First-principles data

Compound & System & Method & Result \\
\hline
gaseous RuCl(CO)3 & name: tricarbonylchlororuthenium & ωB97X-D3(BJ) & θ_max(C–Ru–Cl) 180 deg \\
gaseous RuCl2(CO)3 & name: tricarbonyldichlororuthenium & ωB97X-D3(BJ) & θ_max(C–Ru–Cl) 170 deg; Cl-Ru-Cl bond angle 90 deg \\
gaseous RuCl2(CO)3⁻ & doublet, anion of: tricarbonyldichlororuthenium & ωB97X-D3(BJ) & θ_max(C–Ru–Cl) 165 deg; Cl-Ru-Cl bond angle 91 deg \\